Calculated properties

* α-In2Se3-prototype monolayer AlGaSSe2 (top to bottom Se-Ga-S-Al-Se), opposite-polarity state, independently optimized lattice, zero at the polar form with the fourfold cation beneath: r2SCAN (remark: not checked against measurements; the polar form is unstable) ΔE relative to the polar phase -308.45 meV per 5-atom cell
* an α-In2Se3-type monolayer of Ga2S3, at -4% biaxial strain, in a form with both metals fourfold, on the polar form's lattice: r2SCAN (remark: not checked against measurements) ΔE relative to the polar phase 142.15 meV per 5-atom cell
* 1L-In2Te3 (α-In2Se3 type), six-coordinated metals, centred central anion, AbCaB sequence, ferroelectric-phase cell: r2SCAN+rVV10 (remark: not checked against measurements) ΔE relative to the polar phase 196.04 meV per 5-atom cell
* α-In2Se3-prototype monolayer AlInSe2Te (top to bottom Se-In-Te-Al-Se), energy zero: polar form, fourfold metal down, structure: AbCaB, sixfold metals, middle anion centred, lattice of the polar form: HSE06 on r2SCAN+rVV10 geometries (remark: not checked against measurements; rough at this method's coarser settings) ΔE relative to the polar phase 104.67 meV per 5-atom cell
* an α-In2Se3-type monolayer of Ga2SeTe2 (Te-Ga-Se-Ga-Te from the bottom), in a form with both metals fourfold, on its own relaxed lattice: LDA (remark: not checked against measurements; the gap closes away from the polar form, so it's sensitive to the k-mesh) ΔE relative to the polar phase -26.11 meV per 5-atom cell
* an α-In2Se3-type monolayer of Ga2Se3, at +2% biaxial strain, in a form with both metals fourfold, on the polar form's lattice: r2SCAN (remark: not checked against measurements) ΔE relative to the polar phase -25.63 meV per 5-atom cell
* Ga2Se2Te quintuple layer of α-In2Se3 type (Se-Ga-Te-Ga-Se from the top), in a form with both metals fourfold, on the polar form's lattice: r2SCAN+rVV10 (remark: not checked against measurements; rough, as the gap is nearly or fully closed; the gap closes away from the polar form, so it's sensitive to the k-mesh; the polar form is unstable) ΔE relative to the polar phase -83.94 meV per 5-atom cell